Simulation summary

ωB97M-V//r2SCAN+rVV10 gives the reaction Ni(tfac)* + Htfac(g) → Ni(tfac)2* + H* (on O) (tfac = trifluoroacetylacetonate) at a top Ni atom (originally bonded to 5 O) on clean (100) surface of NiO (1.38 nm² slab cell) (remark: not checked against measurements; crowded by its periodic images) a reaction energy of the ligand's uptake of -1.45 eV.
r2SCAN+rVV10 gives the reaction La* + Cl* + HBr(g) → LaBr* + HCl(g) at a top La atom (originally bonded to 8 Cl) on (101̄0) facet of LaCl₃ (1.96 nm² slab cell) (remark: not checked against measurements) a reaction energy of the ligand's uptake of -0.09 eV.
RPBE//r2SCAN+rVV10 predicts that the reaction Zr(NH2)3* + F* + NH3(g) → Zr(NH2)4* + HF(g) at the added Zr atom (originally bonded to 6 F) on β-ZrF₄(100) with one additional formula unit of ZrF₄ (1.54 nm² slab cell) (remark: not checked against measurements; a state may be metastable) has a reaction energy of the ligand's uptake of 1.44 eV.
HSE06-D3(BJ)//r2SCAN+rVV10 gives the reaction Hf(OCH3)3* + F* + Si(CH3)3(OCH3)(g) → Hf(OCH3)4* + SiF(CH3)3(g) at a top Hf atom (originally bonded to 6 F) on HfF₄ in the amorphous phase (1.39 nm² slab cell) (remark: not checked against measurements; a state may be metastable; one site of one small amorphous model) a reaction energy of the ligand's uptake of -0.01 eV.
rev-vdW-DF2//r2SCAN+rVV10 gives the reaction AlCl3(CH3CN)* + CH3CN(g) → AlCl3(CH3CN)2* at a top Al atom (originally bonded to 3 O) on clean (0001) facet of α-Al₂O₃ (1.37 nm² slab cell) (remark: not checked against measurements; a state may be metastable; crowded by its periodic images) a reaction energy of the ligand's uptake of -0.55 eV.
RPBE//r2SCAN+rVV10 predicts that the reaction Al(OH)* + F* + H2O(g) → Al(OH)2* + HF(g) at a top Al atom (originally bonded to 6 F) on α-AlF₃(011̄2) at its sixfold-coordinated site (1.92 nm² slab cell) (remark: not checked against measurements) has a reaction energy of the ligand's uptake of 0.22 eV.
r2SCAN+rVV10 gives the reaction Zr(SCH3)3* + F* + CH3SH(g) → Zr(SCH3)4* + HF(g) at a top Zr atom (originally bonded to 6 F; already out on the surface, 6.4 Å from its lattice site) on fluorinated monoclinic ZrO₂(1̄11) surface at a F coverage of 18.0 nm⁻² (on a reconstructed surface, cell area 1.33 nm²) (remark: not checked against measurements; a state may be metastable; includes a rearrangement of the surface; the surface has many rebuilt forms, and lower ones may exist; the surface is metastable, as it has a lower form) a reaction energy of the ligand's uptake of 0.76 eV.
ωB97M-V//r2SCAN+rVV10 predicts that the reaction Ca* + F* + HI(g) → CaI* + HF(g) at a top Ca atom (originally bonded to 7 F) on CaF2(111) (1.52 nm² cell) (remark: not checked against measurements) has a reaction energy of the ligand's uptake of -0.22 eV.
RPBE//r2SCAN+rVV10 predicts that the reaction Sn(SCH3)* + F* + CH3SH(g) → Sn(SCH3)2* + HF(g) at a top Sn atom (originally bonded to 6 F) on (001) facet of SnF₄ (1.65 nm² slab cell) (remark: not checked against measurements; a state may be metastable) has a reaction energy of the ligand's uptake of 0.65 eV.
r2SCAN+rVV10 predicts that the reaction Hf(N2H4)* + N2H4(g) → Hf(N2H4)2* at a top Hf atom (originally bonded to 6 F) on (100) facet of HfF₄ (1.52 nm² slab cell) (remark: not checked against measurements) has a reaction energy of the ligand's uptake of -1.46 eV.
HSE06-D3(BJ)//r2SCAN+rVV10 predicts that the reaction In(OCH3)* + CH3OH(g) → In(OCH3)2* + H* (on O) at a top In atom (originally bonded to 5 O) on bare bixbyite In2O3(111) (1.78 nm² cell) (remark: not checked against measurements; a state may be metastable) has a reaction energy of the ligand's uptake of -0.79 eV.
ωB97M-V//r2SCAN+rVV10 gives the reaction Hf(NMe2)3* + F* + Ga(NMe2)3(g) → Hf(NMe2)4* + GaF(NMe2)2(g) at a top Hf atom (originally bonded to 6 F) on HfOF₂ in the amorphous phase (1.39 nm² slab cell) (remark: not checked against measurements; one site of one small amorphous model) a reaction energy of the ligand's uptake of 0.81 eV.
rev-vdW-DF2//r2SCAN+rVV10 gives the reaction Cu(NMe2)* + Cl* + HNMe2(g) → Cu(NMe2)2* + HCl(g) at a top Cu atom (originally bonded to 4 Cl) on (001) facet of CuCl₂ (1.67 nm² slab cell) (remark: not checked against measurements; a lower magnetic state may exist; a state may be metastable; another spin state is close in energy; its electronic state is in doubt) a reaction energy of the ligand's uptake of 0.67 eV.
RPBE//r2SCAN+rVV10 gives the reaction Sn* + F* + C2H6(g) → Sn(C2H5)* + HF(g) at a top Sn atom (originally bonded to 5 O and 1 F) on fluorinated rutile SnO₂ (110) facet with 9.3 × 10¹⁴ F atoms/cm² (1.29 nm² slab cell) (remark: not checked against measurements; a state may be metastable; sensitive to the slab's thickness) a reaction energy of the ligand's uptake of 0.68 eV.
r2SCAN+rVV10 gives the reaction Sr(CO)* + CO(g) → Sr(CO)2* at a top Sr atom (originally bonded to 7 F) on (111) facet of SrF₂ (1.29 nm² slab cell) (remark: not checked against measurements; a state may be metastable) a reaction energy of the ligand's uptake of 1.67 eV.
r2SCAN+rVV10 gives the reaction Co(NMe3)* + NMe3(g) → Co(NMe3)2* at the added Co atom (originally bonded to 4 Cl) on CoCl₂(101̄4) carrying one additional CoCl₂ formula unit (1.49 nm² slab cell) (remark: not checked against measurements) a reaction energy of the ligand's uptake of -0.58 eV.
RPBE//r2SCAN+rVV10 predicts that the reaction Si* + F* + SiBr4(g) → SiBr* + SiFBr3(g) at a top Si atom (originally bonded to 3 N and 1 F) on β-Si₃N₄(0001) facet functionalized with F at 6.0/nm² and NH at 6.0/nm² (1.50 nm² slab cell) (remark: not checked against measurements) has a reaction energy of the ligand's uptake of 0.34 eV.
r2SCAN+rVV10 gives the reaction Sc* + F* + CH3COOH(g) → Sc(CH3COO)* + HF(g) at a top Sc atom (originally bonded to 5 F) on 5-coordinated surface site of ScF₃ (100) (1.62 nm² slab cell) (remark: not checked against measurements; includes a rearrangement of the surface) a reaction energy of the ligand's uptake of -0.83 eV.
RPBE//r2SCAN+rVV10 predicts that the reaction YCl* + F* + HCl(g) → YCl2* + HF(g) at the added Y atom (originally bonded to 6 F) on YF3(010) with one added YF3 unit (1.66 nm² cell) (remark: not checked against measurements) has a reaction energy of the ligand's uptake of 0.52 eV.
RPBE//r2SCAN+rVV10 predicts that the reaction Zn(PMe3)* + PMe3(g) → Zn(PMe3)2* at a top Zn atom (originally bonded to 5 F) on (110) facet of ZnF₂ (1.65 nm² slab cell) (remark: not checked against measurements; a state may be metastable) has a reaction energy of the ligand's uptake of 0.00 eV.
ωB97M-V//r2SCAN+rVV10 predicts that the reaction PbCl* + F* + SiCl4(g) → PbCl2* + SiFCl3(g) at a top Pb atom (originally bonded to 7 F) on β-PbF2(111) (1.35 nm² cell) (remark: not checked against measurements; may include a rearrangement of the surface) has a reaction energy of the ligand's uptake of -0.83 eV.
rev-vdW-DF2//r2SCAN+rVV10 predicts that the reaction GaI2* + F* + HI(g) → GaI3* + HF(g) at the added Ga atom (originally bonded to 6 F) on GaF₃(011̄2) carrying one additional GaF₃ formula unit (2.01 nm² slab cell) (remark: not checked against measurements; a state may be metastable) has a reaction energy of the ligand's uptake of -0.15 eV.
HSE06-D3(BJ)//r2SCAN+rVV10 gives the reaction Ga(dmae)* + Hdmae(g) → Ga(dmae)2* + H* (on O) (dmae = 2-dimethylaminoethoxide) at a top Ga atom (originally bonded to 3 O) on clean β-Ga₂O₃(010) (1.37 nm² slab cell) (remark: not checked against measurements; the surface is metastable, as it has a lower form) a reaction energy of the ligand's uptake of -2.96 eV.
r2SCAN+rVV10 predicts that the reaction CaCl2* + NH3(g) → CaCl2(NH3)* at a top Ca atom (originally bonded to 5 O) on clean (100) surface of CaO (1.37 nm² slab cell) (remark: not checked against measurements; a state may be metastable) has a reaction energy of the ligand's uptake of -0.18 eV.
r2SCAN+rVV10 gives the reaction Ga* + Cl* + CH3SH(g) → Ga(SCH3)* + HCl(g) at a top Ga atom (originally bonded to 3 N and 2 Cl) on GaN(0001) with three Cl for every four top Ga atoms (1.05 nm² slab cell) (remark: not checked against measurements; the polar slab has an unscreened field) a reaction energy of the ligand's uptake of -0.09 eV.
HSE06-D3(BJ)//r2SCAN+rVV10 predicts that the reaction Ti(SCH3)* + CH3SH(g) → Ti(SCH3)2* + H* (on O) at a top Ti atom (originally bonded to 5 O) on pristine rutile TiO₂(110) (1.15 nm² slab cell) (remark: not checked against measurements; a state may be metastable; sensitive to the slab's thickness) has a reaction energy of the ligand's uptake of -0.47 eV.
RPBE//r2SCAN+rVV10 gives the reaction Y(OCH3)* + F* + Si(CH3)3(OCH3)(g) → Y(OCH3)2* + SiF(CH3)3(g) at a top Y atom (originally bonded to 3 O and 3 F) on fluorinated bixbyite Y2O3(111), with 3.1 F per nm² (1.94 nm² cell) (remark: not checked against measurements) a reaction energy of the ligand's uptake of 0.18 eV.
ωB97M-V//r2SCAN+rVV10 predicts that the reaction Mg* + F* + H2O(g) → Mg(OH)* + HF(g) at a top Mg atom (originally bonded to 5 F) on (110) facet of MgF₂ (1.58 nm² slab cell) (remark: not checked against measurements) has a reaction energy of the ligand's uptake of 0.54 eV.
HSE06-D3(BJ)//r2SCAN+rVV10 predicts that the reaction Ni(acnac)* + Cl* + Hacnac(g) → Ni(acnac)2* + HCl(g) (acnac = 4-iminopent-2-en-2-olate) at a top Ni atom (originally bonded to 5 Cl) on (101̄4) facet of NiCl₂ (1.44 nm² slab cell) (remark: not checked against measurements) has a reaction energy of the ligand's uptake of 0.25 eV.
HSE06-D3(BJ)//r2SCAN+rVV10 gives the reaction Mg(dmae)* + Hdmae(g) → Mg(dmae)2* + H* (on O) (dmae = 2-dimethylaminoethoxide) at a top Mg atom (originally bonded to 5 O) on clean (100) surface of MgO (1.41 nm² slab cell) (remark: not checked against measurements; a state may be metastable; crowded by its periodic images) a reaction energy of the ligand's uptake of -1.25 eV.